r2SCAN run on K₂TcF₆ (potassium hexafluorotechnetate(IV)) (space group P3̄m1, No. 164) finished: vibrational free energy at 50 K = 45 meV per atom, vibrational free energy at 100 K = 42 meV per atom, vibrational free energy at 200 K = 25 meV per atom, vibrational free energy at 298 K = -1 meV per atom, vibrational free energy at 600 K = -120 meV per atom, vibrational free energy at 1000 K = -336 meV per atom
r2SCAN+U+rVV10 run on Co(SO₄)₂ (space group C2/m, No. 12) finished: vibrational free energy at 50 K = 96 meV per atom, vibrational free energy at 100 K = 94 meV per atom, vibrational free energy at 200 K = 86 meV per atom, vibrational free energy at 298 K = 73 meV per atom, vibrational free energy at 600 K = 1 meV per atom, vibrational free energy at 1000 K = -145 meV per atom
r2SCAN run on chalcopyrite copper gallium diselenide finished: vibrational free energy at 50 K = 28 meV per atom, vibrational free energy at 100 K = 24 meV per atom, vibrational free energy at 200 K = 2 meV per atom, vibrational free energy at 298 K = -30 meV per atom, vibrational free energy at 600 K = -172 meV per atom, vibrational free energy at 1000 K = -420 meV per atom
r2SCAN run on InMo₃Se₃ (space group P6₃/m, No. 176) finished: vibrational free energy at 50 K = 28 meV per atom, vibrational free energy at 100 K = 23 meV per atom, vibrational free energy at 200 K = 0.0 meV per atom, vibrational free energy at 298 K = -34 meV per atom, vibrational free energy at 600 K = -180 meV per atom, vibrational free energy at 1000 K = -433 meV per atom
r2SCAN run on CdSiN₂ (space group I4̄2d, No. 122) finished: vibrational free energy at 50 K = 86 meV per atom, vibrational free energy at 100 K = 85 meV per atom, vibrational free energy at 200 K = 77 meV per atom, vibrational free energy at 298 K = 63 meV per atom, vibrational free energy at 600 K = -11 meV per atom, vibrational free energy at 1000 K = -162 meV per atom
r2SCAN run on hexagonal Laves phase LuRe₂ finished: vibrational free energy at 50 K = 24 meV per atom, vibrational free energy at 100 K = 19 meV per atom, vibrational free energy at 200 K = -4 meV per atom, vibrational free energy at 298 K = -38 meV per atom, vibrational free energy at 600 K = -187 meV per atom, vibrational free energy at 1000 K = -445 meV per atom
r2SCAN+rVV10 run on Tl₂PbZrS₄ (space group C2/c, No. 15) finished: vibrational free energy at 50 K = 24 meV per atom, vibrational free energy at 100 K = 17 meV per atom, vibrational free energy at 200 K = -10 meV per atom, vibrational free energy at 298 K = -48 meV per atom, vibrational free energy at 600 K = -209 meV per atom, vibrational free energy at 1000 K = -481 meV per atom
r2SCAN+U+rVV10 run on double perovskite cesium sodium iron chloride (space group Fm3̄m, No. 225) finished: vibrational free energy at 50 K = 25 meV per atom, vibrational free energy at 100 K = 19 meV per atom, vibrational free energy at 200 K = -6 meV per atom, vibrational free energy at 298 K = -42 meV per atom, vibrational free energy at 600 K = -196 meV per atom, vibrational free energy at 1000 K = -460 meV per atom
r2SCAN+rVV10 run on TiC₂N₆H₁₂F₆ (space group C2/m, No. 12) finished: vibrational free energy at 50 K = 197 meV per atom, vibrational free energy at 100 K = 195 meV per atom, vibrational free energy at 200 K = 188 meV per atom, vibrational free energy at 298 K = 176 meV per atom, vibrational free energy at 600 K = 116 meV per atom, vibrational free energy at 1000 K = -4 meV per atom
r2SCAN run on SrLaO₂(O₂) (space group Cm, No. 8) finished: vibrational free energy at 50 K = 50 meV per atom, vibrational free energy at 100 K = 48 meV per atom, vibrational free energy at 200 K = 33 meV per atom, vibrational free energy at 298 K = 10 meV per atom, vibrational free energy at 600 K = -102 meV per atom, vibrational free energy at 1000 K = -308 meV per atom
r2SCAN run on Na₂Cu(OH)₄ (sodium tetrahydroxocuprate(II)) (space group Pna2₁, No. 33) finished: vibrational free energy at 50 K = 147 meV per atom, vibrational free energy at 100 K = 146 meV per atom, vibrational free energy at 200 K = 138 meV per atom, vibrational free energy at 298 K = 123 meV per atom, vibrational free energy at 600 K = 48 meV per atom, vibrational free energy at 1000 K = -99 meV per atom
r2SCAN+rVV10 run on Rb2Nb3Cl9 (space group C2/m) finished: vibrational free energy at 50 K = 33 meV per atom, vibrational free energy at 100 K = 28 meV per atom, vibrational free energy at 200 K = 8 meV per atom, vibrational free energy at 298 K = -22 meV per atom, vibrational free energy at 600 K = -157 meV per atom, vibrational free energy at 1000 K = -396 meV per atom
r2SCAN+rVV10 run on ottemannite tin sesquisulfide finished: vibrational free energy at 50 K = 34 meV per atom, vibrational free energy at 100 K = 30 meV per atom, vibrational free energy at 200 K = 10 meV per atom, vibrational free energy at 298 K = -19 meV per atom, vibrational free energy at 600 K = -151 meV per atom, vibrational free energy at 1000 K = -386 meV per atom
r2SCAN run on CoAs (space group Pnma) finished: vibrational free energy at 50 K = 36 meV per atom, vibrational free energy at 100 K = 34 meV per atom, vibrational free energy at 200 K = 19 meV per atom, vibrational free energy at 298 K = -6 meV per atom, vibrational free energy at 600 K = -125 meV per atom, vibrational free energy at 1000 K = -342 meV per atom
r2SCAN run on BaGa₂Sb₂O₇ (space group R32, No. 155) finished: vibrational free energy at 50 K = 59 meV per atom, vibrational free energy at 100 K = 56 meV per atom, vibrational free energy at 200 K = 40 meV per atom, vibrational free energy at 298 K = 17 meV per atom, vibrational free energy at 600 K = -92 meV per atom, vibrational free energy at 1000 K = -292 meV per atom
r2SCAN run on HgAs₂O₆ (space group P3̄1m, No. 162) finished: vibrational free energy at 50 K = 76 meV per atom, vibrational free energy at 100 K = 75 meV per atom, vibrational free energy at 200 K = 66 meV per atom, vibrational free energy at 298 K = 51 meV per atom, vibrational free energy at 600 K = -29 meV per atom, vibrational free energy at 1000 K = -189 meV per atom
r2SCAN+rVV10 run on CrMo2Se2S4 (space group R3m) finished: vibrational free energy at 50 K = 48 meV per atom, vibrational free energy at 100 K = 46 meV per atom, vibrational free energy at 200 K = 35 meV per atom, vibrational free energy at 298 K = 14 meV per atom, vibrational free energy at 600 K = -88 meV per atom, vibrational free energy at 1000 K = -282 meV per atom
r2SCAN run on MgGeN₂ (magnesium germanium nitride) (space group Cm, No. 8) finished: vibrational free energy at 50 K = 82 meV per atom, vibrational free energy at 100 K = 82 meV per atom, vibrational free energy at 200 K = 76 meV per atom, vibrational free energy at 298 K = 65 meV per atom, vibrational free energy at 600 K = -3 meV per atom, vibrational free energy at 1000 K = -147 meV per atom
r2SCAN run on β-magnesium arsenide finished: vibrational free energy at 50 K = 34 meV per atom, vibrational free energy at 100 K = 31 meV per atom, vibrational free energy at 200 K = 14 meV per atom, vibrational free energy at 298 K = -13 meV per atom, vibrational free energy at 600 K = -140 meV per atom, vibrational free energy at 1000 K = -367 meV per atom
r2SCAN run on Ba₂CaWO₆ (barium calcium tungstate) (space group I4/m, No. 87) finished: vibrational free energy at 50 K = 55 meV per atom, vibrational free energy at 100 K = 52 meV per atom, vibrational free energy at 200 K = 38 meV per atom, vibrational free energy at 298 K = 15 meV per atom, vibrational free energy at 600 K = -92 meV per atom, vibrational free energy at 1000 K = -290 meV per atom
r2SCAN+U run on BaSr₄Fe₅O₁₅ (space group P4/mmm, No. 123) finished: vibrational free energy at 50 K = 51 meV per atom, vibrational free energy at 100 K = 50 meV per atom, vibrational free energy at 200 K = 39 meV per atom, vibrational free energy at 298 K = 20 meV per atom, vibrational free energy at 600 K = -78 meV per atom, vibrational free energy at 1000 K = -265 meV per atom
r2SCAN run on Ca₆HfO₈ (space group Fm3̄m, No. 225) finished: vibrational free energy at 50 K = 57 meV per atom, vibrational free energy at 100 K = 56 meV per atom, vibrational free energy at 200 K = 48 meV per atom, vibrational free energy at 298 K = 31 meV per atom, vibrational free energy at 600 K = -57 meV per atom, vibrational free energy at 1000 K = -232 meV per atom
r2SCAN run on LiPr2(CN2)2F3 (space group C2/c) finished: vibrational free energy at 50 K = 84 meV per atom, vibrational free energy at 100 K = 82 meV per atom, vibrational free energy at 200 K = 73 meV per atom, vibrational free energy at 298 K = 56 meV per atom, vibrational free energy at 600 K = -31 meV per atom, vibrational free energy at 1000 K = -199 meV per atom
r2SCAN+U run on Ni2Co(PO4)2 (space group P21) finished: vibrational free energy at 50 K = 87 meV per atom, vibrational free energy at 100 K = 86 meV per atom, vibrational free energy at 200 K = 79 meV per atom, vibrational free energy at 298 K = 66 meV per atom, vibrational free energy at 600 K = -7 meV per atom, vibrational free energy at 1000 K = -155 meV per atom
r2SCAN run on NaY(PO₄)F (space group C2/m, No. 12) finished: vibrational free energy at 50 K = 76 meV per atom, vibrational free energy at 100 K = 74 meV per atom, vibrational free energy at 200 K = 65 meV per atom, vibrational free energy at 298 K = 48 meV per atom, vibrational free energy at 600 K = -39 meV per atom, vibrational free energy at 1000 K = -207 meV per atom
r2SCAN+rVV10 run on KAl₂(PO₄)₂(OH)·4H₂O (space group Pba2, No. 32) finished: vibrational free energy at 50 K = 166 meV per atom, vibrational free energy at 100 K = 165 meV per atom, vibrational free energy at 200 K = 160 meV per atom, vibrational free energy at 298 K = 150 meV per atom, vibrational free energy at 600 K = 94 meV per atom, vibrational free energy at 1000 K = -24 meV per atom
r2SCAN run on Sb₂O₅ (antimony pentoxide) (space group C2/c, No. 15) finished: vibrational free energy at 50 K = 75 meV per atom, vibrational free energy at 100 K = 74 meV per atom, vibrational free energy at 200 K = 67 meV per atom, vibrational free energy at 298 K = 53 meV per atom, vibrational free energy at 600 K = -24 meV per atom, vibrational free energy at 1000 K = -180 meV per atom
r2SCAN+rVV10 run on K₄HgSb₂ (space group R3̄m, No. 166) finished: vibrational free energy at 50 K = 14 meV per atom, vibrational free energy at 100 K = 4 meV per atom, vibrational free energy at 200 K = -30 meV per atom, vibrational free energy at 298 K = -76 meV per atom, vibrational free energy at 600 K = -263 meV per atom, vibrational free energy at 1000 K = -571 meV per atom
r2SCAN run on CuSnF₆ (space group P1̄, No. 2) finished: vibrational free energy at 50 K = 52 meV per atom, vibrational free energy at 100 K = 49 meV per atom, vibrational free energy at 200 K = 37 meV per atom, vibrational free energy at 298 K = 15 meV per atom, vibrational free energy at 600 K = -90 meV per atom, vibrational free energy at 1000 K = -286 meV per atom
r2SCAN run on Sr₂PdHfO₆ (space group P2₁/c, No. 14) finished: vibrational free energy at 50 K = 59 meV per atom, vibrational free energy at 100 K = 57 meV per atom, vibrational free energy at 200 K = 46 meV per atom, vibrational free energy at 298 K = 26 meV per atom, vibrational free energy at 600 K = -70 meV per atom, vibrational free energy at 1000 K = -255 meV per atom
r2SCAN+rVV10 run on Hg₂GeO₄ (space group Fddd, No. 70) finished: vibrational free energy at 50 K = 57 meV per atom, vibrational free energy at 100 K = 53 meV per atom, vibrational free energy at 200 K = 37 meV per atom, vibrational free energy at 298 K = 12 meV per atom, vibrational free energy at 600 K = -100 meV per atom, vibrational free energy at 1000 K = -305 meV per atom
r2SCAN run on LaRhTeO6 (space group P-31c) finished: vibrational free energy at 50 K = 69 meV per atom, vibrational free energy at 100 K = 67 meV per atom, vibrational free energy at 200 K = 58 meV per atom, vibrational free energy at 298 K = 42 meV per atom, vibrational free energy at 600 K = -43 meV per atom, vibrational free energy at 1000 K = -210 meV per atom